DFT results

## beta-BiFeO3 in Pnma
HSE results
remark: not the ground state
magnetic moment: 1.00 μB per atom
measured: BiFeO3 (perovskite): saturation moment per atom = 0.01 μB (in a saturating field, 5 K, weak ferromagnetism of canted antiferromagnet, epitaxial film, SQUID magnetometry)

## CrCo5, film, in (100) orientation,, thickness ≈ 7 Å, indexed as {110} in the underlying cubic cell, Mn substituted for the outermost Co
r²SCAN results
remark: doubtful
magnetic moment: 1.59 μB per atom

## Fe5Pt4Ni in Pmmm, #47, (110) surface plane, 8.6 Å thick film
optPBE-vdW results
magnetic moment: 1.66 μB per atom

## nickel(II) metavanadate (NiV2O6) in Amm2, #38, (010) surface plane, 8.0 Å thick film
PBEsol+U results
magnetic moment: 0.22 μB per atom

## CoPdNi2 in R3m, #160, (11-20) surface plane, 3.8 Å thick film
r²SCAN results
magnetic moment: 1.02 μB per atom

## FeCo5 in P4/mmm, #123, (101) surface plane, 14.3 Å thick film
r²SCAN results
magnetic moment: 1.98 μB per atom

## ZrFe4SiGe in Cmmm, #65
GGA-PBEsol results
magnetic moment: 0.48 μB per atom

## Co5Pd in P-3m1, #164, (10-10) surface plane, 4.4 Å thick film
GGA-PBEsol results
magnetic moment: 1.55 μB per atom

## CrZrTaC3 in Imm2, (010) surface, 6.7 Å film
HSEsol results
magnetic moment: 0.43 μB per atom

## Ti2Pt3Zn in C2/m, #12, (100) surface plane, 8.2 Å thick film
HSE12 results
magnetic moment: 0.09 μB per atom

## PdNi2 in P-3m1, #164, (10-11) surface plane, 8.8 Å thick film
GGA-PBEsol results
magnetic moment: 0.56 μB per atom

## MoMn2Ga in Fm-3m, #225, (110) surface plane, 8.2 Å thick film
GGA-PBEsol results
magnetic moment: 0.58 μB per atom

## Mn6Ge2P in P-62m, #189, (10-10) surface plane, 21.9 Å thick film
HSE results
magnetic moment: 2.26 μB per atom

## iron pernitride (FeN2) in Pnnm, #58, (010) surface plane, 9.1 Å thick film
DFT-LDA results
magnetic moment: 0.24 μB per atom

## Ba2NiF6, film, in (0001) orientation,, thickness t ≈ 9 Å (ordered-cell indices)
rVV10 results
magnetic moment: 0.22 μB per atom

## MnBeTe2 in Cm, #8
PBEsol+SOC results
remark: not the ground state
magnetic moment: 1.25 μB per atom

## SmCoGe, (100) film, about 11 Å thick, with Si for the outermost Ge
GGA-PBEsol results
remark: doubtful
magnetic moment: 1.80 μB per atom

## MnIr2Al3 in P4/mmm, #123
HSE12 results
magnetic moment: 0.56 μB per atom

## EuZn2Sn2 in P4/nmm, #129, (100) surface plane, 6.8 Å thick film
GGA-PBEsol results
magnetic moment: 1.38 μB per atom

## MnHfF6 in R-3
PBEsol+U results
magnetic moment: 0.62 μB per atom

## CrTeBr in P-1, #2
rVV10 results
magnetic moment: 1.00 μB per atom

## PtNi2Ag3O6 in C2/m, #12, (010) surface plane, 9.0 Å thick film
GGA-PBEsol results
magnetic moment: 0.25 μB per atom

## plutonium antimonide (PuSb) in Fm-3m, #225, (001) surface plane, 6.2 Å thick film
PBEsol+SOC results
magnetic moment: 2.35 μB per atom

## CaEuPBr in P2/m, #10
GGA-PBEsol results
magnetic moment: 1.74 μB per atom

## Mn2Fe5Al in I4/mmm, (100) surface, 9.7 Å film
GGA-PBEsol results
magnetic moment: 1.42 μB per atom

## Ni3In in P63/mmc, (0001) surface, 6.2 Å film
optB88-vdW results
magnetic moment: 0.20 μB per atom

## YbGd2In3 in P-3m1, #164
mBEEF results
remark: 4f moments left out
magnetic moment: 2.48 μB per atom

## WCoGe in P-62m
r2SCAN+rVV10 results
magnetic moment: 0.51 μB per atom

## Co3Ga2 in P4/mmm, (110) surface, 4.0 Å film
r²SCAN results
magnetic moment: 1.00 μB per atom

## RbFeMo2O8 in P-3, (10-10) surface, 4.9 Å film
HSEsol results
remark: not the ground state
magnetic moment: 0.25 μB per atom

## VGe2O6 in C2/c, #15, (001) surface plane, 5.2 Å thick film
GGA-PBEsol results
magnetic moment: 0.00 μB per atom

## TaNb4Fe in C2/m, #12
r²SCAN results
magnetic moment: 0.07 μB per atom